DFT results

Calculations on Ru₃Pt₃Ga (P4mm, no. 99) with r²SCAN yield a density ρ of 15.82 g/cm3, a decomposition energy (negative if stable) of 79 meV atom⁻¹, an atomisation energy per atom of 5.73 eV per atom and a DOS at the Fermi level of 0.74 per eV per atom.

Calculations on Ra₂Sb (I4/mmm, no. 139) with r2SCAN+rVV10 yield a bulk elastic modulus of 24 GPa.